monoclinic V$_{3}$BaO$_{8}$ (#11), Sr replacing Ba (Sr$_\text{Ba}$), substituted fraction x = 1/4 by PBE0 => computed occupied-unoccupied gap 3.553 eV, total spin magnetic moment of the cell 4 μB, largest on-site spin moment 0.766 μB
Cd2Sn2AsSb3 (C2), Bi substituting for Cd, 1 in 8 by DFT (PBEsol) (remark: doubtful: it includes the strain energy of another functional's geometry) => substitutional energy 1.1 eV
tetragonal SnIn$_{2}$Rh$_{2}$ (#127), (100) slab, 3.5 Å thick film by HISS+SOC (remark: doubtful) => E$_{vac}$ − E$_{F}$ 4.2 eV
UAs (Fm-3m) by MVS => electronic density of states near the Fermi level (within about 0.2 eV) 1.048 states/eV per atom, mean Fermi velocity ⟨v$_{F}$⟩ 1.971 10⁵ m/s, degree of spin polarisation around E$_{F}$ 78.54 %, largest on-site spin moment 2.624 μB; vs lab value: ordered moment 1.89 μB (for U)